[DFT (r2SCAN)] Zr₂ScN₃ [#186]: density = 6.30 g/cm³, energy above competing phases = 5 meV/atom, cohesive energy = 7.01 eV/atom, states at Fermi level = 0.13 per eV per atom
[DFT (r2SCAN)] CaAg2Si2 [Pmma]: density = 5.42 g/cm³, energy above competing phases = 62 meV/atom, cohesive energy = 3.68 eV/atom, states at Fermi level = 0.33 per eV per atom
[r²SCAN+DMFT at 600 K with no U on the anions] calcite-type VBO₃, double counting: following, bands: r2scan, kelvin: 600, wavelength: 633: reflectance at 633 nm by DMFT = 11 %, absorption coefficient at 633 nm by DMFT = 0.8 per μm, photon energy at which an insulator's absorption reaches 5 per μm by DMFT = 3.9 eV, solar absorptance of a 200 nm film by DMFT = 32 %
[DFT (r2SCAN)] calcite-type ScBO₃: magnetic moment = 0.0 μB per atom
[hybrid DFT (HSE06)] PtFeP₆ [#201]: calculated least direct gap = 0.50 eV
[Boltzmann equation in PET-MAD, on a structure that the potential relaxed and DFT didn't] Hf₄PbSr₃Ge₄O₂₀ [#3], temperature: 300: mean lattice thermal conductivity at 300 K by the Boltzmann equation in a learned potential = 1.31 W/(m K), lattice thermal conductivity in its best direction at 300 K by the Boltzmann equation in a learned potential = 1.66 W/(m K), lattice thermal conductivity in its worst direction at 300 K by the Boltzmann equation in a learned potential = 1.03 W/(m K), ratio of the best direction's lattice thermal conductivity to the worst's at 300 K by the Boltzmann equation in a learned potential = 1.61, mean lattice thermal conductivity with one isotope of each element at 300 K by the Boltzmann equation in a learned potential = 1.32 W/(m K), mean width of the phonons, as a share of their frequency, at 300 K by the Boltzmann equation in a learned potential = 3.62 %
[r²SCAN+rVV10] RhBiTe [#198], (210)-oriented surface: surface energy = 1.2 J/m²
[hybrid DFT (HSE06)] Li3AgPb2Te4 [P3m1]: calculated band gap = 1.5 eV
[Boltzmann equation in r²SCAN+rVV10] Ag₂NaCs₃Si₃Te₉ [#198], temperature: 300: mean width of the phonons, as a share of their frequency, in r2SCAN with dispersion forces at 300 K = 8.4 %
[DFT-PBEsol] Tc₅Ge₂As₂ [#12]: bulk modulus = 177 GPa
[r²SCAN, at 300 K with vibrations] AlIr₇ [#225]: volume at 300 K with vibrations by r2SCAN = 14.21 Å³ per atom
[DFT (r2SCAN)] Be₅Si₃ [#63], (041)-oriented surface (remark: perhaps lowered by a distortion): surface energy = 0.5 J/m²